Simulation summary

When non-crystalline SiO2–La2O3–TiO2 (67.5 mol% SiO2, 25 mol% La2O3, 7.5 mol% TiO2) is calculated with r2SCAN+rVV10 (remark: a learned potential made the glass), the volumetric mass density is 4.36 g/cm3.
We ran a learned potential on non-crystalline SiO2–Al2O3–TiO2 (71.3 mol% SiO2, 17 mol% Al2O3, 11.7 mol% TiO2) and found that its density (d) is 2.395 g/cm3, its number density n is 69.298 atoms/nm³ and its mean cation co-ordination number is 4.123.
When non-crystalline Ta2O5–La2O3–HfO2 (30.5 mol% Ta2O5, 25.8 mol% La2O3, 43.8 mol% HfO2) is calculated with r2SCAN+rVV10 (remark: a learned potential made the glass), the volumetric mass density is 7.62 g/cm3.
We ran r2SCAN+rVV10 on non-crystalline Si46Se54 (at.%) (remark: a learned potential made the glass) and found that its mass per unit volume is 3.222 g/cm3, its elastic modulus is 28.066 GPa, its average coordination number is 2.923, its bond length (mean) is 2.316 Å and its formation energy per atom is -0.272 eV per atom.
We ran r2SCAN+rVV10 on amorphous As25Sn7Se68 (remark: a learned potential made the glass) and found that its volumetric mass density is 4.51 g/cm3.
We ran r2SCAN+rVV10 on non-crystalline Si12Se88 (at.%) (remark: a learned potential made the glass) and found that its mass per unit volume is 3.896 g/cm3, its elastic modulus is 11.571 GPa, its average coordination number is 2.240, its bond length (mean) is 2.331 Å and its formation energy per atom is -0.082 eV per atom.
When non-crystalline HfO2–ZrO2–Ta2O5 (80.6 mol% HfO2, 14.7 mol% ZrO2, 4.7 mol% Ta2O5) is calculated with r2SCAN+rVV10 (remark: a learned potential made the glass), the mass per unit volume is 8.781 g/cm3, the elastic modulus is 145.998 GPa, the mean number of nearest neighbours around a cation is 6.400, the bond length (mean) is 2.102 Å and the formation energy per atom is -3.650 eV per atom.
When non-crystalline HfO2–Ta2O5–La2O3–Sc2O3 (77.3 mol% HfO2, 9.8 mol% Ta2O5, 8.6 mol% La2O3, 4.3 mol% Sc2O3) is calculated with r2SCAN+rVV10 (remark: a learned potential made the glass), the mass per unit volume is 8.499 g/cm3, the elastic modulus is 123.425 GPa, the mean number of nearest neighbours around a cation is 6.480, the bond length (mean) is 2.166 Å and the formation energy per atom is -3.628 eV per atom.
When amorphous Ni57Zn43 is calculated with r²SCAN (remark: a learned potential made the glass; some cells are partly ordered), the volumetric mass density is 8.62 g/cm3.
When non-crystalline SiO2–P2O5–MgO (76.8 mol% SiO2, 8.1 mol% P2O5, 15.1 mol% MgO) is calculated with r2SCAN+rVV10 (remark: a learned potential made the glass), the volumetric mass density is 2.42 g/cm3.
We ran r²SCAN on amorphous Co64Fe26B10 (remark: a learned potential made the glass) and found that its mass per unit volume is 8.279 g/cm3, its average coordination number is 12.41, its bond length (mean) is 2.480 Å and its formation energy per atom is 0.048 eV per atom.
When non-crystalline Si0.84Zr0.16O0.67N0.89 is calculated with r2SCAN+rVV10 (remark: a learned potential made the glass), the volumetric mass density is 3.24 g/cm3.
We ran r2SCAN+rVV10 on non-crystalline Bi2O3–SiO2–ZnO (39.9 mol% Bi2O3, 43.4 mol% SiO2, 16.8 mol% ZnO) (remark: a learned potential made the glass) and found that its mass per unit volume is 6.615 g/cm3, its elastic modulus is 57.115 GPa, its mean number of nearest neighbours around a cation is 4.806, its bond length (mean) is 2.102 Å and its formation energy per atom is -1.944 eV per atom.
We ran r2SCAN+rVV10 on non-crystalline Ge30Te13Se52S5 (at.%) (remark: a learned potential made the glass) and found that its mass per unit volume is 4.278 g/cm3, its elastic modulus is 16.190 GPa, its average coordination number is 2.607, its bond length (mean) is 2.413 Å and its formation energy per atom is -0.162 eV per atom.
We ran r²SCAN on a-Ni76Si24 (at.%) (remark: a learned potential made the glass) and found that its mass per unit volume is 7.880 g/cm3, its average coordination number is 12.04, its bond length (mean) is 2.464 Å and its formation energy per atom is -0.308 eV per atom.
When non-crystalline Al2O3–MgO–SiO2 (41.8 mol% Al2O3, 31.2 mol% MgO, 27 mol% SiO2) is calculated with a learned potential, the density (d) is 2.762 g/cm3, the number density n is 82.084 atoms/nm³ and the mean cation co-ordination number is 4.355.
We ran r²SCAN on a-Zr50Cu50 (remark: a learned potential made the glass) and found that its volumetric mass density is 7.39 g/cm3.
When non-crystalline ZrO2-SiO2 (molar ratio 72:28) is calculated with r2SCAN+rVV10 (remark: a learned potential made the glass), the mass per unit volume is 4.578 g/cm3, the elastic modulus is 124.448 GPa, the mean number of nearest neighbours around a cation is 5.780, the bond length (mean) is 2.041 Å and the formation energy per atom is -3.437 eV per atom.
When amorphous Co80Hf20 is calculated with r²SCAN (remark: a learned potential made the glass), the volumetric mass density is 10.7 g/cm3.
When amorphous Si61Li25B14 oxide is calculated with r2SCAN+rVV10 (remark: a learned potential made the glass), the volumetric mass density is 2.29 g/cm3.
When non-crystalline Si0.58Mg0.22Ta0.2O1.3N0.39 is calculated with a learned potential, the density (d) is 3.861 g/cm3, the number density n is 74.286 atoms/nm³ and the mean cation co-ordination number is 4.389.
When non-crystalline Ge24As20Te56 (at.%) is calculated with r2SCAN+rVV10 (remark: a learned potential made the glass), the mass per unit volume is 5.261 g/cm3, the elastic modulus is 20.914 GPa, the average coordination number is 2.723, the bond length (mean) is 2.627 Å and the formation energy per atom is 0.070 eV per atom.
We ran r²SCAN on amorphous W78Al22 (remark: a learned potential made the glass) and found that its mass per unit volume is 15.457 g/cm3, its average coordination number is 12.648, its bond length (mean) is 2.850 Å and its formation energy per atom is 0.277 eV per atom.
When non-crystalline Si0.55La0.35Al0.1ON0.52 is calculated with r2SCAN+rVV10 (remark: a learned potential made the glass), the mass per unit volume is 4.263 g/cm3, the elastic modulus is 99.973 GPa, the mean number of nearest neighbours around a cation is 5.008, the bond length (mean) is 2.108 Å and the formation energy per atom is -2.615 eV per atom.